Computed values

crystal & system & functional & Bader charge of the Mn atom [e] & total Bader charge of the ligands [e] & outward displacement of the Mn atom [angstrom] & d$_{min}$(Mn–surface) [angstrom] & number of bonds still linking the Mn atom to the surface \\
\hline
(10-14) facet of MnCl$_2$ & top Mn atom (originally bonded to 5 Cl) carrying 2 NH2 (the surface has 2 Cl fewer), 1.58 nm² surface cell & r2SCAN+rVV10 & 1.40 & -1.22 & -0.08 & 2.47 & 2 \\